{"compound": "Se0.5Te0.36Ge0.14 glass", "method": "r2SCAN+rVV10", "remark": "a learned potential made the glass", "density [g/cm³]": 4.81}
{"compound": "Hf0.49Zr0.35Si0.16Ox glass", "method": "r2SCAN+rVV10", "remark": "a learned potential made the glass", "density [g/cm³]": 6.955, "Young's modulus [GPa]": 127.242, "mean coordination of the cations": 6.030, "mean bond length [Å]": 2.061, "formation energy [eV/atom]": -3.567}
{"compound": "amorphous Ge26As5Te44Se25", "method": "r2SCAN+rVV10", "remark": "a learned potential made the glass", "density [g/cm³]": 4.99}
{"compound": "Bi0.53Pb0.28Al0.19O1.36 glass", "method": "r2SCAN+rVV10", "remark": "a learned potential made the glass", "density [g/cm³]": 7.70}
{"compound": "Al0.77Si0.13Ca0.1O1.52 glass", "method": "r2SCAN+rVV10", "remark": "a learned potential made the glass", "density [g/cm³]": 2.955, "Young's modulus [GPa]": 119.178, "mean coordination of the cations": 4.547, "mean bond length [Å]": 1.863, "formation energy [eV/atom]": -3.203}
{"compound": "Se0.39Si0.38Ge0.23 glass", "method": "r2SCAN+rVV10", "remark": "a learned potential made the glass", "density [g/cm³]": 3.775, "Young's modulus [GPa]": 42.972, "mean coordination": 3.213, "mean bond length [Å]": 2.381, "formation energy [eV/atom]": -0.105}
{"compound": "amorphous Si83Y11Al6 oxide", "method": "a learned potential", "density [g/cm³]": 2.502, "number density [atoms/nm³]": 67.211, "mean coordination of the cations": 4.228}
{"compound": "Se0.6Te0.34Ge0.06 glass", "method": "r2SCAN+rVV10", "remark": "a learned potential made the glass", "density [g/cm³]": 4.82}
{"compound": "Ti0.54Sr0.22Zr0.15Hf0.09O1.78 glass", "method": "r2SCAN+rVV10", "remark": "a learned potential made the glass", "density [g/cm³]": 4.808, "Young's modulus [GPa]": 102.904, "mean coordination of the cations": 6.167, "mean bond length [Å]": 2.156, "formation energy [eV/atom]": -3.459}
{"compound": "Ta0.72Hf0.15Zr0.13O2.36 glass", "method": "r2SCAN+rVV10", "remark": "a learned potential made the glass", "density [g/cm³]": 7.59}
{"compound": "Zn0.5Hf0.25Mg0.25O1.25 glass", "method": "r2SCAN+rVV10", "remark": "a learned potential made the glass", "density [g/cm³]": 6.25}
{"compound": "amorphous Si54La40B6 oxide", "method": "r2SCAN+rVV10", "remark": "a learned potential made the glass", "density [g/cm³]": 4.25}